Computed values

## AgInI₄ (No. 10), sheet, N = 2 layers
PBE+D3 results
electron affinity χ: 5.02 eV

## BiAsSe₂Te (No. 160), sheet, N = 2 layers
HSE06@PBE results
remark: doubtful
electron affinity χ: 4.69 eV

## rhombohedral MoS₂, sheet, N = 3 layers
PBE0@PBE results
remark: doubtful
electron affinity χ: 3.54 eV
measured: MoS2 (P63/mmc): electron affinity 4 eV

## rutile TiO₂ (No. 136), (100) surface plane, 9.3 Å thick film
DFT-PBE results
electron affinity χ: 5.25 eV
measured: TiO2 (rutile, P42/mnm): electron affinity 3.9 eV (approximate)